Calculated properties

Compound; Case; Theory; Remark; Result
splitting of chemisorbed SiHI2 into adsorbed SiI2 and a hydrogen adatom on Si-terminated NbSi2(10-12); -; optB88-vdW//rev-vdW-DF2; "not checked against measurements; the surface itself rearranges"; ΔE_rxn (species adsorbed separately) -0.22 eV
Ru(0001) with 6.0 Cl per nm² on its terrace; etch step *RuO + *Cl → RuOCl(g) (the Ru is an adatom, and takes Cl from the terrace), 1.01 nm² cell; rev-vdW-DF2//r2SCAN+rVV10; "not checked against measurements; a structure isn't fully relaxed"; E_rxn to the adsorbed product (lowest-energy configuration found) -0.79 eV
SiCH₃* dissociation to CH₃* and Si* on NiSi(111) with mixed Ni/Si termination; -; RPBE//rev-vdW-DF2; not checked against measurements; ΔE_rxn (species adsorbed separately) -0.22 eV
surface reaction CH3NH_ads → CH3N_ads + H_ads on single-crystal Mo(321); -; r2SCAN+rVV10//rev-vdW-DF2; not checked against measurements; ΔE_rxn (species adsorbed separately) -0.57 eV
surface reaction CFO_ads → CF_ads + O_ads on single-crystal Rh(111); -; rev-vdW-DF2; not checked against measurements; ΔE_rxn (species adsorbed separately) -0.27 eV
hydroxylated monoclinic ZrO2(-111), with 4.5 bridging OH per nm²; "reaction O-H* + (O)2Zr(C5H5)(NMe2)* → (O)3Zr(C5H5)* + HNMe2 (later ligand exchange; following O-H* + ZrCp(NMe2)3 → O-Zr(C5H5)(NMe2)2* + HNMe2 and then O-H* + O-Zr(C5H5)(NMe2)2* → (O)2Zr(C5H5)(NMe2)* + HNMe2; the grafted Zr is bonded to three O of the surface), 1.33 nm² cell"; RPBE//r2SCAN+rVV10; not checked against measurements; "ΔE_rxn (separated products) -0.20 eV; reaction energy to the adsorbed products, before desorption 0.09 eV; product desorption energy -0.29 eV"
Si3H8* → SiH3SiH2* + SiH3* on TiSi(210) (Si-term., b < c < a); -; rev-vdW-DF2; "not checked against measurements; an adsorbate has partly split"; ΔE_rxn (species adsorbed separately) -0.59 eV
a-SiO2 with a surface OH coverage of 4.1 per nm²; "reaction O-H* + Ru(EtCp)(NC4H4) → O-Ru(EtCp)* + pyrrole (Ru(EtCp)(NC4H4) = (ethylcyclopentadienyl)(pyrrolyl)ruthenium) at a full inhibitor layer of bis(dimethylamino)dimethylsilane (bound by SiMe2(NMe2)2 + H* → SiC4H12N* + C2H7N; 2.1 per nm²), slab cell with a surface area of 1.45 nm²"; rev-vdW-DF2//r2SCAN+rVV10; "not checked against measurements; one patch of a glass that a learned potential made; the slab has a lower form"; "reaction energy with the products still adsorbed, referenced to the separated reactants 0.61 eV; overall reaction energy, separated reactants to separated products 1.33 eV"
surface reaction BNB_ads → BN_ads + B_ads on single-crystal Ir(111); -; optB88-vdW//rev-vdW-DF2; not checked against measurements; ΔE_rxn (species adsorbed separately) 1.00 eV
HfO2 in the amorphous state; reaction Hf-O + H2O → Hf-OH + H-O of one molecule with one Hf-O bond, at one 1.92 Å bond selected for low transition-state and product energies, attacked Hf coordinated by 7 O, leaving O by 2 Hf, Hf–O–Hf angle 113°; PBE0-D3(BJ) on r2SCAN+rVV10 geometries; "the same calculation in r2SCAN+rVV10 missed its lab check on reaction energies; a learned potential made the glass; other bonds change too; the search is unsure in glasses with a metal; the attacked bond doesn't fully break"; reaction energy relative to the gas-phase molecule and the pristine glass (negative = exothermic) -1.35 eV
bare (111) face of platinum; "reaction SiMe3(NMe2) → C5H14NSi* + H* (by C-H scission; SiMe3(NMe2) = (dimethylamino)trimethylsilane), slab cell with a surface area of 1.07 nm²"; rev-vdW-DF2//r2SCAN+rVV10; "not checked against measurements; its electronic state is in doubt"; reaction energy with the products still adsorbed, referenced to the separated reactants -1.43 eV
amorphous Al2O3 with 7.2 OH per nm²; "reaction [C2H5O]* + Mo(NtBu)2(NMe2)2 → NMe2* + [C2H5O]Mo(NtBu)2(NMe2) (Mo(NtBu)2(NMe2)2 = bis(tert-butylimido)bis(dimethylamido)molybdenum) at a full inhibitor layer of ethanol (bound by EtOH + OH* → C2H5O* + H2O; 5.4 per nm²), less one molecule per cell,, 1.11 nm² cell"; HSE06-D3(BJ)//r2SCAN+rVV10; "not checked against measurements; in the adsorbed product the ligand only bridges to the surface; one patch of a glass that a learned potential made; the slab has a lower form"; reaction energy with the products still adsorbed, referenced to the separated reactants 0.34 eV
MoO2I2* dissociation to MoOI2* + O* over the hexagonal MoSi2(10-11) surface with Si termination; -; optB88-vdW//rev-vdW-DF2; this method puts whole depositions too far uphill; ΔE_rxn (species adsorbed separately) -0.63 eV
the reaction NH* + O* → OH* + N* on Si-terminated tetragonal WSi2(112); -; r2SCAN+rVV10//rev-vdW-DF2; "not checked against measurements; the surface itself rearranges"; ΔE_rxn (species adsorbed separately) 0.05 eV
reaction MoCl* + H* → Mo* + HCl* on Mo/N-terminated β-Mo2N(001); -; optB88-vdW//rev-vdW-DF2; this method puts whole depositions too far uphill; ΔE_rxn (species adsorbed separately) 2.38 eV
a-SiC:H with 42 at.% H (modeled as Si40C44H60); reaction Si-Si + H2 → Si-H + H-Si of one molecule with one Si-Si bond, scission of a representative 2.41 Å Si–Si bond, attacked end attached to 3 C and 1 Si, leaving end to 3 C and 1 Si at 100°, 104° and 118° relative to the scissile bond; r2SCAN+rVV10; "this method missed its lab check on reaction energies; the glass is a bond-switching model"; reaction energy relative to the gas-phase molecule and the pristine glass (negative = exothermic) 0.24 eV